DFT results

Task: estimate the r2SCAN+rVV10 result for polar Pca2₁ Hf₀.₅Zr₀.₅O₂ containing Tb on 12.5% of cation sites together with compensating O-site vacancies on 3.12% of O sites (zero stress, one Hf₁₄Zr₁₄Tb₄O₆₂ special quasirandom structure (SQS)).
Answer: effective coordination number of Tb 6.8, mean bond length of Tb 2.308 Å, effective coordination number of Hf 6.5, mean bond length of Hf 2.122 Å, effective coordination number of Zr 6.6 and mean bond length of Zr 2.143 Å